[r2SCAN+rVV10] polar o-HfO2 co-doped on the cation sublattice with Mg (6.25%) and Ta (12.5%), stress-free, one quasi-random Hf26Ta4Mg2O64 cell: crystal volume per cation-sublattice site = 32.73 Å³, mean anion polar displacement (fluorite reference) = 0.276 Å
[r2SCAN+rVV10] Sr and Zr co-doped wurtzite AlN (8.33% and 8.33% of cation sites, respectively), stress-free, one quasi-random Al40Sr4Zr4N48 cell: crystal volume per cation-sublattice site = 22.85 Å³, c/a axial ratio = 1.582, average internal parameter u = 0.3851
[r2SCAN+rVV10] layered hexagonal AlN doped with 8.33 cat% B, held flat, clamped to the wurtzite phase's (0001) plane at +1% biaxial strain, one quasi-random Al44B4N48 cell: crystal volume per cation-sublattice site = 18.61 Å³, c/a axial ratio = 1.454, (σxx + σyy)/2 with z along the plane normal, tensile positive = -19.5 GPa
[r2SCAN+rVV10] tetragonal (P42/nmc) Hf0.5Zr0.5O2 with La on 6.25% of the cation sites, Ce on 3.12% of the cation sites and compensating vacancies on 1.56% of the O sites, stress-free, one quasi-random Zr15Hf14La2CeO63 cell: crystal volume per cation-sublattice site = 34.08 Å³
[r2SCAN+rVV10] polar orthorhombic (Pca21) ZrO2 with La on 6.25% of the cation sites and Ta on 6.25% of the cation sites, stress-free, one quasi-random Zr28La2Ta2O64 cell, lowest unconstrained path found for polarization reversal in 32 formula units: volume per cation at the transition state = 34.61 Å³, computed VBM–CBM gap (at the transition state) = 4.26 eV
[r2SCAN+rVV10] Mg-substituted polar orthorhombic ZrO2 with Mg on 3.12% of cation sites and 1.56% of the O sites vacant to compensate it, (111) film at +3% biaxial strain, one quasi-random Zr31MgO63 cell (remark: the polar phase is strongly distorted): crystal volume per cation-sublattice site = 34.93 Å³, mean anion polar displacement (fluorite reference) = 0.217 Å, (σxx + σyy)/2 with z along the plane normal, tensile positive = 7.8 GPa
[r2SCAN+rVV10] zinc blende GaN with Zn on 25% of the cation sites and Ti on 25% of the cation sites, stress-free, one quasi-random Ga24Zn12Ti12N48 cell: crystal volume per cation-sublattice site = 23.32 Å³
[r2SCAN+rVV10] cation–anion codoped Pca2₁ Hf0.5Zr0.5O2 (Al on 12.5% of cation sites, F on 6.25% of anion sites), stress-free, one quasi-random Hf14Zr14Al4O60F4 cell (remark: a more distorted form of the stress-free polar phase is lower): crystal volume per cation-sublattice site = 33.22 Å³, mean anion polar displacement (fluorite reference) = 0.195 Å
[r2SCAN+rVV10] polar orthorhombic (Pca21) ZrO2, (001) film at +1% biaxial strain, uniform polarization reversal through the tetragonal structure: volume per cation at the transition state = 34.49 Å³, computed VBM–CBM gap (at the transition state) = 4.72 eV
[r2SCAN+rVV10] ZrO2, tetragonal, S.G. P42/nmc, 18.8% of cation sites occupied by Ge, stress-free, one quasi-random Zr26Ge6O64 cell: crystal volume per cation-sublattice site = 33.03 Å³
[r2SCAN+rVV10] B-doped antipolar orthorhombic Pbca ZrO2 with 6.25% B on the cation sites and 1.56% charge-compensating O vacancies on the O sites, stress-free, one quasi-random Zr30B2O63 cell: crystal volume per cation-sublattice site = 33.62 Å³
[r2SCAN+rVV10] layered hexagonal (held flat) Al0.67Sc0.33N with Si on 18.8% of the cation sites and compensating vacancies on 6.25% of the cation sites, stress-free, one quasi-random Al20Sc16Si9N48 cell: crystal volume per cation-sublattice site = 21.42 Å³, c/a axial ratio = 1.276
[r2SCAN+rVV10] P42/nmc-phase Hf0.5Zr0.5O2 whose cation sites are 6.25% Y and whose O sites are 1.56% vacant, the vacancies compensating the dopant, stress-free, one quasi-random Hf15Zr15Y2O63 cell: crystal volume per cation-sublattice site = 33.38 Å³
[r2SCAN+rVV10] Sc-doped monoclinic ZrO2 (P21/c) with Sc on 6.25% of cation sites and charge-compensating vacancies on 1.56% of O sites, clamped to the polar phase's (111) plane at +1% biaxial strain, in its own lowest orientation, one quasi-random Zr30Sc2O63 cell: crystal volume per cation-sublattice site = 33.52 Å³, (σxx + σyy)/2 with z along the plane normal, tensile positive = -4.4 GPa
[r2SCAN+rVV10] Zn-substituted polar orthorhombic ZrO2 with Zn on 3.12% of cation sites and 1.56% of the O sites vacant to compensate it, (001) film at -2% biaxial strain, one quasi-random Zr31ZnO63 cell: crystal volume per cation-sublattice site = 33.00 Å³, mean anion polar displacement (fluorite reference) = 0.293 Å, (σxx + σyy)/2 with z along the plane normal, tensile positive = -9.2 GPa
[r2SCAN+rVV10] zinc blende AlN with Be on 8.33% of the cation sites and O on 8.33% of the anion sites, stress-free, one quasi-random Al44Be4N44O4 cell: crystal volume per cation-sublattice site = 20.39 Å³
[r2SCAN+rVV10] polar orthorhombic (Pca21) HfO2 with Ca on 3.12% of the cation sites and compensating vacancies on 1.56% of the O sites, (001) film at +3% biaxial strain, one quasi-random Hf31CaO63 cell: crystal volume per cation-sublattice site = 34.74 Å³, mean anion polar displacement (fluorite reference) = 0.235 Å, (σxx + σyy)/2 with z along the plane normal, tensile positive = 11.4 GPa
[r2SCAN+rVV10] wz-GaN with a cation-site Er concentration of 50%, stress-free, one quasi-random Ga24Er24N48 cell: crystal volume per cation-sublattice site = 28.09 Å³, c/a axial ratio = 1.484, average internal parameter u = 0.4040
[r2SCAN+rVV10] Zn+V co-substituted AlN in the zinc blende structure (cation site fractions: Zn 25%, V 12.5%), stress-free, one quasi-random Al30Zn12V6N48 cell: crystal volume per cation-sublattice site = 21.70 Å³
[r2SCAN+rVV10] polar Pca2₁ phase of Hf0.5Zr0.5O2 with 6.25 cat.% Ti, clamped to the polar phase's (001) plane at +3% biaxial strain, in its own lowest orientation, one quasi-random Hf15Zr15Ti2O64 cell: crystal volume per cation-sublattice site = 34.52 Å³, (σxx + σyy)/2 with z along the plane normal, tensile positive = 7.3 GPa
[r2SCAN+rVV10] polar Pca2₁ phase of HfO2 with 9.38 cat.% Ti, stress-free, one quasi-random Hf29Ti3O64 cell: crystal volume per cation-sublattice site = 32.74 Å³, mean anion polar displacement (fluorite reference) = 0.276 Å
[r2SCAN+rVV10] Lu-doped antipolar orthorhombic Pbca HfO2 with 6.25% Lu on the cation sites and 1.56% charge-compensating O vacancies on the O sites, stress-free, one quasi-random Hf30Lu2O63 cell: crystal volume per cation-sublattice site = 33.16 Å³
[r2SCAN+rVV10] polar Pca2₁ phase of ZrO2 with 6.25 cat.% Si, stress-free, one quasi-random Zr30Si2O64 cell, uniform polarization reversal with oxygen crossing the cation planes, through Pbcm: volume per cation at the transition state = 33.16 Å³, computed VBM–CBM gap (at the transition state) = 4.34 eV
[r2SCAN+rVV10] layered hexagonal (held flat) GaN with La on 16.7% of the cation sites, clamped to the wurtzite phase's (0001) plane at 0% biaxial strain, one quasi-random Ga40La8N48 cell: crystal volume per cation-sublattice site = 26.06 Å³, c/a axial ratio = 1.655, (σxx + σyy)/2 with z along the plane normal, tensile positive = -7.2 GPa
[r2SCAN+rVV10] Fe-substituted polar orthorhombic ZrO2 with Fe on 6.25% of cation sites and 1.56% of the O sites vacant to compensate it, stress-free, one quasi-random Zr30Fe2O63 cell, uniform polarization reversal with oxygen crossing the cation planes, through Pbcm: volume per cation at the transition state = 32.91 Å³, computed VBM–CBM gap (at the transition state) = 1.88 eV
[r2SCAN+rVV10] Gd-substituted polar orthorhombic ZrO2 with Gd on 6.25% of cation sites and 1.56% of the O sites vacant to compensate it, clamped to the polar phase's (001) plane at 0% biaxial strain, in its own lowest orientation, one quasi-random Zr30Gd2O63 cell: crystal volume per cation-sublattice site = 34.40 Å³, (σxx + σyy)/2 with z along the plane normal, tensile positive = 0.0 GPa
[r2SCAN+rVV10] Na and Y co-doped wurtzite ZnO (4.17% and 4.17% of cation sites, respectively), stress-free, one quasi-random Zn44Na2Y2O48 cell: crystal volume per cation-sublattice site = 24.01 Å³, c/a axial ratio = 1.591, average internal parameter u = 0.3839
[r2SCAN+rVV10] Ca-substituted polar orthorhombic Hf0.5Zr0.5O2 with Ca on 9.38% of cation sites and 4.69% of the O sites vacant to compensate it, stress-free, one quasi-random Zr15Hf14Ca3O61 cell, lowest unconstrained path found for polarization reversal in 32 formula units (remark: a more distorted form of the stress-free polar phase is lower): volume per cation at the transition state = 34.08 Å³, computed VBM–CBM gap (at the transition state) = 4.14 eV
[r2SCAN+rVV10] Be+Si co-substituted AlN in the zinc blende structure (cation site fractions: Be 12.5%, Si 12.5%), stress-free, one quasi-random Al36Be6Si6N48 cell: crystal volume per cation-sublattice site = 19.81 Å³
[r2SCAN+rVV10] Ca and Ta co-doped wurtzite AlN (4.17% and 2.08% of cation sites, respectively), stress-free, one quasi-random Al45Ca2TaN48 cell, uniform polarization reversal through the layered hexagonal structure: volume per cation at the transition state = 20.22 Å³, c/a ratio at the saddle point = 1.296, computed VBM–CBM gap (at the transition state) = 2.46 eV
[r2SCAN+rVV10] wz-Al0.75Sc0.25N with a cation-site La concentration of 16.7%, (0001) film at +2% biaxial strain, one quasi-random Al28Sc12La8N48 cell, uniform polarization reversal through the layered hexagonal structure: volume per cation at the transition state = 24.40 Å³, c/a ratio at the saddle point = 1.395, computed VBM–CBM gap (at the transition state) = 1.63 eV
[r2SCAN+rVV10] antipolar Pbca-Hf0.5Zr0.5O2 with 3.12% of the host cations replaced by gallium and 3.12% by tantalum, stress-free, one quasi-random Hf15Zr15GaTaO64 cell: crystal volume per cation-sublattice site = 33.03 Å³